Calculated properties

With r²SCAN+rVV10, we obtain for KHfCl₁₄ (#1) a volume of 29.6 A^3/atom.

Calculations on Sc₂ZrGa₉ (#123) with r²SCAN yield a wavelength at the reflectance minimum of 740 nm and a reflectance at the dip of 60 %.

Calculations on CaY₂Cu (#123) with r²SCAN yield a maximum ρλ over the transport axes of 21.3 ×10⁻¹⁶ Ω m².

Calculations on Na4Pt3O8 (R-3m) with r²SCAN yield an E_f of -1.15 eV per atom.